r²SCAN+SOC gives Pd₈PtTe₆ (Pm, #6) (middle one of the dopant pairs) a near-Fermi-level density of states (DOS, window half-width ≈ 0.4 eV) of 0.521 states/eV per atom. PBEsol predicts that LaYAgZn (P4mm) has a near-Fermi-level density of states (DOS, window half-width ≈ 0.4 eV) of 0.927 states/eV per atom. r²SCAN predicts that Hf3S (I-4) has a near-Fermi-level density of states (DOS, window half-width ≈ 0.4 eV) of 0.611 states/eV per atom. HSE06 predicts that neutral Nᵢ in CaY₂SnN (P4/mmm, #123) (30-atom simulation cell) has a near-Fermi-level density of states (DOS, window half-width ≈ 0.4 eV) of 0.305 states/eV per atom.